crystal & space group & case & theory & remark & result \\
\hline
TiSSe & - & two-dimensional crystal & PBE+D3(BJ) & - & average DOS within approximately ±0.2 eV of the Fermi level 0.261 states/eV per atom \\
tetragonal Mg$_{3}$AsP & P$\bar{4}$2m & 2:2 superlattice & DFT-HSE06 & - & theoretical band-gap energy 1.47 eV \\
L10 NiFe & - & - & RPBE & doubtful: it includes the strain energy of another functional's geometry & enthalpy of formation -0.07 eV atom⁻¹ \\
NbMoSe2S2 & P-6m2 & 2 + 2 superlattice & GFN1-xTB (tight binding) & - & average DOS within approximately ±0.4 eV of the Fermi level 0.581 states/eV per atom; max. Γ phonon freq. (computed cell) 340.2 cm-1 \\
trigonal H$_{2}$CaCdO$_{2}$Cl$_{2}$ & P3m1 & 1:1 superlattice & DFT-PBE & - & volume 16.3 Å3/atom \\
InGaSSe & - & two-dimensional crystal & RPBE+D3 & doubtful & ionization potential (IP) 6.39 eV \\
rhombohedral B$_{4}$AsPSb$_{2}$ & R3m & 2:2 superlattice & DFT-PBEsol & - & volume 15.2 Å3/atom \\
triclinic ZrTiSi$_{2}$N$_{4}$O$_{2}$ & P1 & 2:2 superlattice & DFT-PBE & - & crystal density 3.130 g/cc; mean NN distance 1.735 angstrom; a-axis length 5.724 angstrom; lattice constant b 5.725 angstrom; lattice parameter c 10.55 angstrom; mean Zr–neighbor distance (5 nearest neighbors) 2.165 angstrom \\
rhombohedral Pb$_{3}$CdS$_{4}$ & R$\bar{3}$m & - & DFT-PBE & - & volume 25.8 Å3/atom \\
hexagonal Ni$_{2}$SnBi & P$\bar{6}$m2 & 1:1 superlattice & DFT-r2SCAN & - & average DOS within approximately ±0.4 eV of the Fermi level 0.505 states/eV per atom \\
BiSbSe$_{2}$Te & - & two-dimensional crystal, bilayer, one layer rotated by 180°, Se directly above Se & PBE+D3(BJ) & - & a-axis length 4.140 angstrom; mean NN distance 2.899 angstrom; z$_{max}$ − z$_{min}$ of the atomic positions 18.04 angstrom; center-to-center interlayer distance 10.78 angstrom \\
ZrSSe & - & two-dimensional crystal, 2L, parallel, top-layer S over bottom-layer Zr & PBE+D3(BJ) & - & theoretical min. direct gap 1.151 eV \\
CdCl$_{2}$ & - & two-dimensional crystal, bilayer, 180° twist, Cl above subsurface Cl & r²SCAN+rVV10 & - & electron affinity (EA) 3.99 eV \\
SnSSe & - & two-dimensional crystal, bilayer, one layer rotated by 180°, S directly above S & optB86b-vdW & doubtful & ionization potential (IP) 5.93 eV \\
trigonal HfWC & P3m1 & - & DFT-PBEsol & - & theoretical band-gap energy 0.00 eV \\
Hf$_{2}$N$_{2}$IBr & - & two-dimensional crystal, 2L, parallel, top-layer I over bottom-layer Br & HSE06@PBE & - & theoretical band-gap energy 1.53 eV \\